aqueous deprotonation reaction [Pt(C2H3O2)(H2O)3]⁺ → [Pt(C2H3O2)(OH)(H2O)2] + H⁺, ligand, in any protonation state: acetate / ωB97M-V/SMD//B3LYP-D4 with 12 explicit outer waters (remark: this method missed its lab check; the method's mean absolute error on like measurements is 1.6 log units) / pKa value at 25 °C 1.5 / standard molar Gibbs energy of reaction at 25 °C 8.7 kJ mol⁻¹
the aqueous equilibrium [Mn(HSO4)(H2O)5]⁺ ⇌ [Mn(SO4)(H2O)5] + H⁺, ligand, in any protonation state: sulfate / ωB97M-V/SMD//B3LYP-D4 with 12 explicit outer waters (remark: this method missed its lab check; the method's mean absolute error on like measurements is 1.6 log units) / pKa value at 25 °C 0.0 / standard molar Gibbs energy of reaction at 25 °C 0.1 kJ mol⁻¹
deprotonation of aqueous [Ba(C6H6O7)(H2O)8] to give [Ba(C6H5O7)(H2O)5]⁻, 3 H2O and H⁺, ligand, in any protonation state: citrate / r²SCAN-D4/SMD//B3LYP-D4 with no outer waters and a literature proton hydration energy (remark: the same calculation in ωB97M-V/SMD missed its lab check; the method's mean absolute error on like measurements is 4.0 log units) / pKa value at 25 °C 3.3
[TeCl(OH)3(H2O)2] = [TeOCl(OH)2(H2O)]⁻ + H2O + H⁺ in water / DLPNO-CCSD(T)/CBS//B3LYP-D4 plus ωB97M-V/SMD solvation with no outer waters and a literature proton hydration energy (remark: the same calculation in ωB97M-V/SMD missed its lab check; the method's mean absolute error on like measurements is 4.4 log units) / pKa value at 25 °C 3.7
[Bi(C2O4)(H2O)6]⁺(aq) ⇌ [Bi(C2O4)(OH)(H2O)3](aq) + 2 H2O + H⁺(aq), ligand, in any protonation state: oxalate / r²SCAN-D4/SMD//B3LYP-D4 with no outer waters and a literature proton hydration energy (remark: the same calculation in ωB97M-V/SMD missed its lab check; the method's mean absolute error on like measurements is 4.0 log units) / pKa value at 25 °C 0.0
the aqueous equilibrium [Cd(C2HO4)(H2O)5]⁺ ⇌ [Cd(C2O4)(H2O)4] + H2O + H⁺, ligand, in any protonation state: oxalate / PBE0-D3(BJ)/SMD//B3LYP-D4 with no outer waters and a literature proton hydration energy (remark: the same calculation in ωB97M-V/SMD missed its lab check; the method's mean absolute error on like measurements is 4.1 log units) / pKa value at 25 °C 1.9
[Cd(SO4)(H2O)5] = [Cd(SO4)(OH)(H2O)3]⁻ + H2O + H⁺ in water, ligand, in any protonation state: sulfate / PBE0-D3(BJ)/SMD//B3LYP-D4 with 12 explicit outer waters (remark: the same calculation in ωB97M-V/SMD missed its lab check; the method's mean absolute error on like measurements is 2.2 log units) / pKa value at 25 °C 10.1
aqueous-phase deprotonation [Hg(C2H8N2)(H2O)4]²⁺ → [Hg(C2H8N2)(OH)]⁺ + H⁺ + 3 H2O, ligand, in any protonation state: ethylenediamine / r²SCAN-D4/SMD//B3LYP-D4 with 12 explicit outer waters (remark: the same calculation in ωB97M-V/SMD missed its lab check; the method's mean absolute error on like measurements is 2.6 log units) / pKa value at 25 °C 0.9
the aqueous equilibrium [Cd(C2H7NO)(H2O)4]²⁺ + H2O ⇌ [Cd(C2H7NO)(OH)(H2O)4]⁺ + H⁺, ligand, in any protonation state: ethanolamine / PBE0-D3(BJ)/SMD//B3LYP-D4 with 12 explicit outer waters (remark: the same calculation in ωB97M-V/SMD missed its lab check; the method's mean absolute error on like measurements is 2.2 log units) / pKa value at 25 °C 9.3
proton dissociation step [Co(C3H4N2)(H2O)5]^3+ <=> [Co(C3H4N2)(OH)(H2O)4]^2+ + H^+ in water, ligand, in any protonation state: imidazole / LC-ωPBE-D3(BJ)/SMD//B3LYP-D4 with no outer waters and a literature proton hydration energy (remark: the same calculation in ωB97M-V/SMD missed its lab check; the method's mean absolute error on like measurements is 4.1 log units; a species may have a lower form) / pKa value at 25 °C -3.0
the aqueous equilibrium [Mn(C2H4NO2)(H2O)4]⁺ ⇌ [Mn(C2H4NO2)(OH)(H2O)3] + H⁺, ligand, in any protonation state: glycinate / ωB97M-V/C-PCM//B3LYP-D4 with no outer waters and a literature proton hydration energy (remark: the same calculation in ωB97M-V/SMD missed its lab check) / pKa value at 25 °C 11.3
aqueous dissociation step [As(C6H4O2)(OH)4]⁻ = [AsO3(C6H5O2)]²⁻ + H2O + H⁺, ligand, in any protonation state: catecholate / r²SCAN-D4/SMD//B3LYP-D4 with 12 explicit outer waters (remark: the same calculation in ωB97M-V/SMD missed its lab check; the method's mean absolute error on like measurements is 2.6 log units) / pKa value at 25 °C 9.0
the aqueous equilibrium [Co(C2H3O2)(H2O)5]²⁺ ⇌ [Co(C2H3O2)(OH)(H2O)4]⁺ + H⁺, ligand, in any protonation state: acetate / PBE0-D3(BJ)/SMD//B3LYP-D4 with 12 explicit outer waters (remark: the same calculation in ωB97M-V/SMD missed its lab check; the method's mean absolute error on like measurements is 2.2 log units) / pKa value at 25 °C 0.1
acid dissociation [Ag(C2H8N2)(H2O)2]⁺(aq) ⇌ [Ag(C2H8N2)(OH)](aq) + H2O + H⁺(aq), ligand, in any protonation state: ethylenediamine / ωB97M-V/SMD//B3LYP-D4 with 12 explicit outer waters (remark: this method missed its lab check; the method's mean absolute error on like measurements is 1.6 log units) / pKa value at 25 °C 11.2 / standard molar Gibbs energy of reaction at 25 °C 63.9 kJ mol⁻¹
[Cd(C3H2O4)(H2O)6] = [Cd(C3H2O4)(OH)(H2O)4]⁻ + H2O + H⁺ in water, ligand, in any protonation state: malonate / PBE0-D3(BJ)/SMD//B3LYP-D4 with 12 explicit outer waters (remark: the same calculation in ωB97M-V/SMD missed its lab check; the method's mean absolute error on like measurements is 2.2 log units) / pKa value at 25 °C 5.8
the aqueous equilibrium [Co(C10H13N2O8)(H2O)]⁻ ⇌ [Co(C10H12N2O8)(H2O)]²⁻ + H⁺, ligand, in any protonation state: ethylenediaminetetraacetate / r²SCAN-D4/SMD//B3LYP-D4 with no outer waters and a literature proton hydration energy (remark: the same calculation in ωB97M-V/SMD missed its lab check; the method's mean absolute error on like measurements is 4.0 log units) / pKa value at 25 °C 2.9
the aqueous equilibrium [Au(C5H7O2)(H2O)3]²⁺ ⇌ [Au(C5H7O2)(OH)(H2O)2]⁺ + H⁺, ligand, in any protonation state: acetylacetonate / DLPNO-CCSD(T)/CBS//B3LYP-D4 plus ωB97M-V/SMD solvation with no outer waters and a literature proton hydration energy (remark: the same calculation in ωB97M-V/SMD missed its lab check; the method's mean absolute error on like measurements is 4.4 log units; a structure keeps a stray imaginary mode) / pKa value at 25 °C -9.9
dissociation equilibrium [Y(NO3)(H2O)7]²⁺ ⇄ H⁺ + [Y(NO3)(OH)(H2O)5]⁺ + H2O in aqueous medium, ligand, in any protonation state: nitrate / r²SCAN-D4/SMD//B3LYP-D4 with no outer waters and a literature proton hydration energy (remark: the same calculation in ωB97M-V/SMD missed its lab check; the method's mean absolute error on like measurements is 4.0 log units) / pKa value at 25 °C 6.4
reaction [Sr(C2O4)(H2O)6](aq) ⇌ [Sr(C2O4)(OH)(H2O)5]⁻(aq) + H⁺(aq), ligand, in any protonation state: oxalate / LC-ωPBE-D3(BJ)/SMD//B3LYP-D4 with no outer waters and a literature proton hydration energy (remark: the same calculation in ωB97M-V/SMD missed its lab check; the method's mean absolute error on like measurements is 4.1 log units) / pKa value at 25 °C 18.6
reaction [Pd(SO4)(H2O)3](aq) ⇌ [Pd(SO4)(OH)(H2O)2]⁻(aq) + H⁺(aq), ligand, in any protonation state: sulfate / ωB97M-V/SMD//B3LYP-D4 with 12 explicit outer waters (remark: this method missed its lab check; the method's mean absolute error on like measurements is 1.6 log units) / pKa value at 25 °C 7.2 / standard molar Gibbs energy of reaction at 25 °C 41.2 kJ mol⁻¹
dissociation equilibrium [Cd(C2H8N2)(H2O)4]²⁺ ⇄ H⁺ + [Cd(C2H8N2)(OH)(H2O)2]⁺ + H2O in aqueous medium, ligand, in any protonation state: ethylenediamine / PBE0-D3(BJ)/SMD//B3LYP-D4 with no outer waters and a literature proton hydration energy (remark: the same calculation in ωB97M-V/SMD missed its lab check; the method's mean absolute error on like measurements is 4.1 log units) / pKa value at 25 °C 11.4
the aqueous equilibrium [WO(H2PO4)2(OH)2(H2O)] ⇌ [WO2(H2PO4)2(OH)(H2O)]⁻ + H⁺, ligand, in any protonation state: phosphate / PBE0-D3(BJ)/SMD//B3LYP-D4 with no outer waters and a literature proton hydration energy (remark: the same calculation in ωB97M-V/SMD missed its lab check; the method's mean absolute error on like measurements is 4.1 log units) / pKa value at 25 °C -3.4
aqueous deprotonation reaction [Au(C6H5N3)(H2O)]⁺ → [Au(C6H4N3)(H2O)] + H⁺, ligand, in any protonation state: benzotriazole / ωB97M-V/SMD//B3LYP-D4 with 12 explicit outer waters (remark: this method missed its lab check; the method's mean absolute error on like measurements is 1.6 log units) / pKa value at 25 °C 3.3 / standard molar Gibbs energy of reaction at 25 °C 18.9 kJ mol⁻¹